Calculated properties

Compound & Symmetry & Method & Remark & Formation energy [eV per atom] \\
\hline
Zr$_{6}$NiGa$_{2}$ & #189 & MS2 & doubtful: it includes the strain energy of another functional's geometry & -0.45 \\
GaAlSeS & #156 & PET-OMAD-S+D3(BJ) (machine-learned potential) & - & -0.71 \\
lutetium hafnate pyrochlore & - & SevenNet-l3i5 (machine-learned potential) & - & -3.55 \\
BaRuIrGe$_{2}$ & #119 & hybrid DFT (HSE06) & - & -0.67 \\
HfTaSi2C4 & P3m1 & RPA@r2SCAN & - & -0.08 \\
CuAg2C3N3Se3 & Cm & DFT (r2SCAN) & - & 0.28 \\
K$_{2}$Li$_{2}$ZrSe$_{4}$ & #12 & DFT (LDA) & - & -1.36 \\
BaCd$_{3}$Te$_{4}$ & #123 & rev-vdW-DF2 & - & -0.63 \\
Co$_{4}$Ni$_{4}$As$_{3}$P & #107 & WC & doubtful: it includes the strain energy of another functional's geometry & -0.34 \\
Zr$_{2}$S$_{2}$SeTe & #156 & rev-vdW-DF2 & - & -1.46 \\
V2WTi2 & R-3m & hybrid DFT (HSE06) & doubtful: it includes the strain energy of another functional's geometry & 0.05 \\
MgLu$_{2}$TiO$_{6}$ & #148 & DFT (r2SCAN) & - & -3.48 \\